Formula & Symmetry & Case & Theory & Result \\
\hline
Ni2 Pd1 Pt1 Si4 & Pm, No. 6 & +0.75% uniaxial deformation along [010] & DFT-PBE & electronic density of states near the Fermi level (within about 0.2 eV) 0.237 states/eV per atom \\
As1 In2 N1 & R3m, No. 160 & under biaxial strain of +0.8% in the (0001) plane & DFT-PBE & electronic density of states near the Fermi level (within about 0.2 eV) 0.130 states/eV per atom; total energy per atom referenced to zero strain 0.901 meV atom⁻¹; mean in-plane stress (negative in compression) 0.933 GPa \\